Formula & Case & Method & Remark & Quadrupole coupling C_Q of ²H [MHz] & Field-gradient asymmetry η \\
\hline
amorphous InGaZnO4 of low density (5.24 g/cm³) & H atom (neighbours Ga at 1.65 Å (which has 3 O), Ga at 1.84 Å (3 O); nearest O at 2.72 and 2.81 Å) at an O vacancy holding one H (charge +1; as H on metal; the missing O was bonded to 2 Ga and 1 Zn; nearest metals Ga at 1.7 Å, Ga at 1.8 Å, Zn at 3.4 Å, Ga at 3.9 Å and In at 3.9 Å) & r²SCAN & such values missed their lab check, which had only other elements; a learned potential made the glass & 0.082 & 0.09 \\
amorphous mixed oxide of indium, gallium and zinc in the atomic proportions 1:3:2 & H atom (of a hydroxyl; nearest O at 0.991 and 1.78 Å; its O has Ga at 2.05 Å (which has 5 O), In at 2.28 Å (5 O), In at 2.34 Å (6 O)) at interstitial H (charge +1; as a hydroxyl; nearest metals Ga at 2.4 Å, Zn at 2.6 Å, In at 2.6 Å, Ga at 2.7 Å and Zn at 2.9 Å) & HSE06 on r2SCAN geometries & such values missed their lab check, which had only other elements; a learned potential made the glass & 0.218 & 0.10 \\
amorphous mixed oxide of indium, gallium and zinc in the atomic proportions 2:1:2 & H atom (neighbours In at 1.92 Å (which has 5 O), Zn at 2.04 Å (3 O), In at 2.13 Å (5 O); nearest O at 2.33 and 2.60 Å) at an O vacancy holding one H (charge -1; as H on metal; the missing O was bonded to 2 In and 2 Zn; nearest metals Zn at 2.0 Å, In at 2.1 Å, In at 2.3 Å, Zn at 2.4 Å and Ga at 2.7 Å) & HSE06 on r2SCAN geometries & such values missed their lab check, which had only other elements; a learned potential made the glass; it may ionize in a larger cell; metals trap two of the electrons, and in HSE06 such forms are almost never as stable as charge +1 & -0.032 & 0.82 \\
amorphous Ga2O3 & H atom (neighbours Ga at 1.65 Å (which has 4 O), Ga at 1.73 Å (4 O); nearest O at 2.40 and 2.47 Å) at an O vacancy holding one H (charge +1; as H on metal; the missing O was bonded to 3 Ga; nearest metals Ga at 1.7 Å, Ga at 1.8 Å, Ga at 2.4 Å, Ga at 3.0 Å and Ga at 3.1 Å) & LAK on r2SCAN geometries & such values missed their lab check, which had only other elements; a learned potential made the glass; includes a lasting rearrangement of the glass & 0.073 & 0.55 \\
amorphous In-Ga oxide (In:Ga = 3:1) & H atom (neighbours Ga at 1.54 Å (which has 3 O); nearest O at 2.46 and 2.63 Å) at interstitial H (charge -1; as H on metal; nearest metals Ga at 1.5 Å, Ga at 3.0 Å, In at 3.0 Å, Ga at 3.1 Å and Ga at 3.2 Å) & HSE06 on r2SCAN geometries & such values missed their lab check, which had only other elements; a learned potential made the glass; usually not the lowest form at this charge & 0.084 & 0.03 \\
amorphous In-Ga-Zn oxide (In:Ga:Zn = 2:2:1) & H atom (neighbours Ga at 1.67 Å (which has 4 O), Zn at 1.68 Å (4 O); nearest O at 2.42 and 2.63 Å) at interstitial H (charge -1; as H on metal; nearest metals Ga at 1.7 Å, Zn at 1.7 Å, In at 3.0 Å, Ga at 3.0 Å and In at 3.2 Å) & r²SCAN & such values missed their lab check, which had only other elements; a learned potential made the glass; usually not the lowest form at this charge; includes a lasting rearrangement of the glass & 0.063 & 0.52 \\
amorphous mixed oxide of indium, gallium and zinc in the atomic proportions 5:1:6 & H atom (of a hydroxyl; nearest O at 0.966 and 2.38 Å; its O has In at 2.16 Å (which has 6 O), Zn at 2.16 Å (5 O), Zn at 2.18 Å (5 O)) at interstitial H (charge +1; as a hydroxyl; nearest metals Zn at 2.6 Å, Zn at 2.6 Å, In at 2.6 Å, Zn at 2.8 Å and Zn at 2.8 Å) & HSE06 on r2SCAN geometries & such values missed their lab check, which had only other elements; a learned potential made the glass; includes a lasting rearrangement of the glass & 0.304 & 0.04 \\
amorphous mixed oxide of indium, gallium and zinc in the atomic proportions 5:1:3 & H atom (of a hydroxyl; nearest O at 1.006 and 1.66 Å; its O has Zn at 2.04 Å (which has 4 O), In at 2.17 Å (5 O), In at 2.25 Å (6 O)) at interstitial H (charge -1; as a hydroxyl; nearest metals Zn at 2.7 Å, In at 2.8 Å, In at 2.8 Å, In at 2.8 Å and Zn at 2.9 Å) & r²SCAN & such values missed their lab check, which had only other elements; a learned potential made the glass; it may ionize in a larger cell; metals trap two of the electrons, and in HSE06 such forms are almost never as stable as charge +1; includes a lasting rearrangement of the glass & 0.180 & 0.03 \\
amorphous GaZnO_x (Ga/Zn = 2/1) & H atom (of a hydroxyl; nearest O at 0.985 and 1.81 Å; its O has Ga at 1.92 Å (which has 4 O), Zn at 2.01 Å (4 O), Zn at 2.18 Å (4 O)) at interstitial H (charge +1; as a hydroxyl; nearest metals Ga at 2.4 Å, Zn at 2.5 Å, Ga at 2.7 Å, Ga at 2.8 Å and Zn at 2.8 Å) & LAK on r2SCAN geometries & such values missed their lab check, which had only other elements; a learned potential made the glass & 0.232 & 0.06 \\
amorphous mixed oxide of indium, gallium and zinc in the atomic proportions 1:1:2 & H atom (of a hydroxyl; nearest O at 0.988 and 1.95 Å; its O has Zn at 2.03 Å (which has 4 O), Zn at 2.07 Å (4 O), In at 2.27 Å (6 O)) at interstitial H (charge +1; as a hydroxyl; nearest metals Zn at 2.2 Å, Zn at 2.5 Å, Zn at 2.5 Å, In at 2.7 Å and Zn at 3.1 Å) & HSE06 on r2SCAN geometries & such values missed their lab check, which had only other elements; a learned potential made the glass & 0.232 & 0.03 \\
amorphous InGaO_x (In/Ga = 1/5) & H atom (neighbours Ga at 1.59 Å (which has 3 O), Ga at 2.09 Å (4 O); nearest O at 2.41 and 2.68 Å) at an O vacancy holding one H (charge +1; as H on metal; the missing O was bonded to 3 Ga; nearest metals Ga at 1.8 Å, Ga at 2.2 Å, Ga at 2.3 Å, Ga at 2.8 Å and Ga at 3.4 Å) & HSE06 on r2SCAN geometries & such values missed their lab check, which had only other elements; a learned potential made the glass & 0.084 & 0.12 \\
amorphous mixed oxide of indium, gallium and zinc in the atomic proportions 3:1:1 & H atom (neighbours Ga at 1.67 Å (which has 4 O), In at 1.79 Å (5 O); nearest O at 2.35 and 2.44 Å) at interstitial H (charge -1; as H on metal; nearest metals Ga at 1.7 Å, In at 1.8 Å, Zn at 2.7 Å, In at 3.2 Å and In at 3.3 Å) & HSE06 on r2SCAN geometries & such values missed their lab check, which had only other elements; a learned potential made the glass; usually not the lowest form at this charge & 0.106 & 0.04 \\
amorphous In-Ga-Zn oxide (In:Ga:Zn = 10:1:1) & H atom (neighbours In at 1.75 Å (which has 4 O); nearest O at 2.49 and 2.77 Å) at an O vacancy holding one H (charge -1; as H on metal; the missing O was bonded to 3 In; nearest metals Ga at 1.6 Å, In at 2.1 Å, In at 2.1 Å, In at 2.2 Å and In at 3.9 Å) & LAK on r2SCAN geometries & such values missed their lab check, which had only other elements; a learned potential made the glass; it may ionize in a larger cell; metals trap two of the electrons, and in HSE06 such forms are almost never as stable as charge +1 & 0.059 & 0.07 \\
amorphous mixed oxide of indium, gallium and zinc in the atomic proportions 3:1:2 & H atom (neighbours Zn at 1.67 Å (which has 4 O), In at 1.81 Å (5 O); nearest O at 2.48 and 2.73 Å) at an O vacancy holding one H (charge -1; as H on metal; the missing O was bonded to 2 In, 1 Ga and 1 Zn; nearest metals Ga at 1.9 Å, Zn at 1.9 Å, In at 2.1 Å, In at 2.3 Å and In at 3.7 Å) & LAK on r2SCAN geometries & such values missed their lab check, which had only other elements; a learned potential made the glass; metals trap two of the electrons, and in HSE06 such forms are almost never as stable as charge +1 & 0.086 & 0.14 \\
amorphous mixed oxide of indium, gallium and zinc in the atomic proportions 1:1:4 & H atom (neighbours Zn at 1.67 Å (which has 3 O), Zn at 1.79 Å (4 O); nearest O at 2.96 and 2.98 Å) at an O vacancy holding two H (charge +2; as one H on metal and a hydroxyl; the missing O was bonded to 4 Zn; nearest metals Zn at 2.0 Å, Zn at 2.3 Å, Zn at 2.3 Å, Zn at 2.3 Å and Zn at 3.5 Å) & LAK on r2SCAN geometries & such values missed their lab check, which had only other elements; a learned potential made the glass & 0.047 & 0.62 \\
amorphous In2O3 & H atom (neighbours In at 1.90 Å (which has 5 O), In at 2.07 Å (5 O), In at 2.35 Å (5 O); nearest O at 2.79 and 2.80 Å) at an O vacancy holding two H (charge 0; as two H on metals; the missing O was bonded to 4 In; nearest metals In at 2.0 Å, In at 2.2 Å, In at 2.3 Å, In at 2.6 Å and In at 3.7 Å) & LAK on r2SCAN geometries & such values missed their lab check, which had only other elements; a learned potential made the glass & 0.053 & 0.25 \\
amorphous mixed oxide of indium, gallium and zinc in the atomic proportions 4:2:3 & H atom (of a hydroxyl; nearest O at 0.970 and 2.21 Å; its O has Zn at 2.01 Å (which has 4 O), Zn at 2.26 Å (5 O), In at 2.32 Å (6 O)) at interstitial H (charge -1; as a hydroxyl; nearest metals Zn at 2.3 Å, Zn at 2.5 Å, Zn at 2.7 Å, In at 2.7 Å and In at 2.8 Å) & HSE06 on r2SCAN geometries & such values missed their lab check, which had only other elements; a learned potential made the glass; it may ionize in a larger cell; metals trap two of the electrons, and in HSE06 such forms are almost never as stable as charge +1 & 0.292 & 0.08 \\
amorphous In-Zn oxide (In:Zn = 1:5) & H atom (neighbours Zn at 1.70 Å (which has 3 O), In at 1.98 Å (4 O); nearest O at 2.54 and 2.55 Å) at an O vacancy holding one H (charge +1; as H on metal; the missing O was bonded to 1 In and 4 Zn; nearest metals Zn at 1.8 Å, Zn at 2.2 Å, In at 2.2 Å, Zn at 2.6 Å and Zn at 2.7 Å) & LAK on r2SCAN geometries & such values missed their lab check, which had only other elements; a learned potential made the glass & 0.061 & 0.13 \\
amorphous mixed oxide of indium, gallium and zinc in the atomic proportions 1:3:6 & H atom (neighbours Zn at 1.57 Å (which has 3 O), Zn at 1.72 Å (3 O); nearest O at 2.89 and 2.90 Å) at an O vacancy holding two H (charge 0; as two H on metals; the missing O was bonded to 1 Ga and 3 Zn; nearest metals Zn at 2.0 Å, Zn at 2.1 Å, Ga at 2.6 Å, Zn at 2.8 Å and Zn at 3.3 Å) & r²SCAN & such values missed their lab check, which had only other elements; a learned potential made the glass & 0.067 & 0.51 \\
amorphous mixed oxide of indium, gallium and zinc in the atomic proportions 1:2:1 & H atom (neighbours Zn at 1.70 Å (which has 3 O), Zn at 1.71 Å (3 O); nearest O at 2.87 and 2.87 Å) at an O vacancy holding one H (charge +1; as H on metal; the missing O was bonded to 1 Ga and 3 Zn; nearest metals Zn at 1.7 Å, Zn at 1.9 Å, Zn at 2.1 Å, Ga at 2.7 Å and In at 3.5 Å) & r²SCAN & such values missed their lab check, which had only other elements; a learned potential made the glass & 0.048 & 0.71 \\
amorphous In-Ga oxide (In:Ga = 1:2) & H atom (neighbours Ga at 1.59 Å (which has 3 O); nearest O at 2.56 and 2.68 Å) at an O vacancy holding one H (charge +1; as H on metal; the missing O was bonded to 1 In and 2 Ga; nearest metals Ga at 1.9 Å, Ga at 2.0 Å, In at 2.3 Å, In at 3.3 Å and Ga at 3.5 Å) & r²SCAN & such values missed their lab check, which had only other elements; a learned potential made the glass & 0.067 & 0.11 \\
amorphous In-Ga-Zn oxide (In:Ga:Zn = 2:1:1) & H atom (neighbours Zn at 1.66 Å (which has 3 O), Zn at 1.77 Å (2 O), In at 2.31 Å (4 O); nearest O at 2.69 and 2.71 Å) at an O vacancy holding one H (charge -1; as H on metal; the missing O was bonded to 2 In and 2 Zn; nearest metals Zn at 1.5 Å, Zn at 2.1 Å, In at 2.5 Å, In at 2.5 Å and In at 2.9 Å) & r²SCAN & such values missed their lab check, which had only other elements; a learned potential made the glass; it may ionize in a larger cell; metals trap two of the electrons, and in HSE06 such forms are almost never as stable as charge +1; includes a lasting rearrangement of the glass & 0.047 & 0.80 \\
amorphous In-Zn oxide (In:Zn = 1:2) & H atom (neighbours Zn at 1.55 Å (which has 3 O), In at 2.20 Å (5 O); nearest O at 2.35 and 2.44 Å) at interstitial H (charge -1; as H on metal; nearest metals Zn at 1.5 Å, In at 2.2 Å, Zn at 2.5 Å, In at 2.6 Å and Zn at 2.8 Å) & r²SCAN & such values missed their lab check, which had only other elements; a learned potential made the glass; usually not the lowest form at this charge; includes a lasting rearrangement of the glass & 0.079 & 0.12 \\